DFT results

α-cristobalite SiO2(101) slab with single (Q3) silanols at a coverage of 4.9 nm⁻², N atom (in C9H22N3, which has no bond to the surface; bonded to H and 2 C; donating an H bond to O) of reacted N,N'-diisopropyl-N'',N''-dimethylguanidine (turned into C9H22N3 (with H from the slab, with no bond to the surface)), at a coverage of 0.61/nm² by HSE06 ΔSCF on r²SCAN+rVV10 geometries (remark: not checked against measurements; other products may be lower) -> core-level N 1s binding-energy shift (relative to N bonded to H and 2 C in gaseous Hguan) 0.60 eV